Simulation summary

crystal & space group & method & remark & result \\
\hline
WB$_{2}$O$_{6}$ & Cm, monoclinic & at 0 K, r2SCAN & - & maximum clamped Pockels coefficient r^S 12.22 pm/V; maximum clamped electro-optic figure of merit n³r 56.9 pm/V; constant-strain n³r normalised by the permittivity along the field for the most favourable direction 11.60 pm/V \\
LaInOI$_{2}$ & P4/nmm, tetragonal & rev-vdW-DF2 & - & E$_{form}$ -1.9 eV atom⁻¹ \\
MoO$_{2}$ & Pbcn, orthorhombic & DFT (r2SCAN) & - & calculated band gap E$_{g}$ 0.0 eV \\
LiB3 & I4/mcm & DFT (r2SCAN) & - & E$_{form}$ -0.3 eV atom⁻¹ \\
NaLuTi$_{2}$O$_{6}$ & R3, rhombohedral & hybrid DFT (HSE06) & - & static ε$_{r}$ 19 \\
RbHgGeF$_{6}$ & C2/m, monoclinic & hybrid DFT (HSE06) & - & high-frequency dielectric constant 2.25; min ω$_{opt}$(Γ) -14 cm-1; ω$_{max}$(Γ) with LO–TO splitting 659 cm-1 \\
Na$_{3}$PO$_{4}$ & Pmn2$_{1}$, orthorhombic & DFT (r2SCAN) & - & atomic volume 14 A^3/atom \\
SrGeN$_{2}$ & R$\bar{3}$m, rhombohedral & r2SCAN+rVV10 & - & atomic volume 12 A^3/atom \\
Sr$_{5}$Mg$_{6}$Hg$_{4}$P$_{10}$ & C2/m, monoclinic & r2SCAN, averaged at 300 K & - & avg. m$_{h}$* 0.50 m₀ \\
CsTlWO$_{4}$ & P$\bar{1}$, triclinic & DFT (r2SCAN) & - & calculated band gap E$_{g}$ 4.3 eV \\
SrIF & P6$_{3}$/mmc, hexagonal & DFT (r2SCAN) & without LO-TO splitting & top zone-centre optical mode 256 cm-1 \\
Mg$_{3}$Co$_{2}$O$_{6}$ & C2/m, monoclinic & DFT (r2SCAN) & - & calculated band gap E$_{g}$ 1.9 eV \\